Simulation summary

NaLiPNbS6 (space group R3) was studied in GW (G0W0 from PBE), where its calculated lowest direct bandgap equals 2.066 eV.